Calculated properties

ZrPdGe (Pnma, #62) by r2SCAN meta-GGA => net magnetic moment 0.00 μB/atom
Ru3Ir7 (C2/m, #12) by r2SCAN meta-GGA => net magnetic moment 0.00 μB/atom
MgSb4Te7 (P-3m1, #164) by r2SCAN+rVV10 => net magnetic moment 0.00 μB/atom
CuSbTe (C2/m, #12) by r2SCAN+rVV10 => net magnetic moment 0.00 μB/atom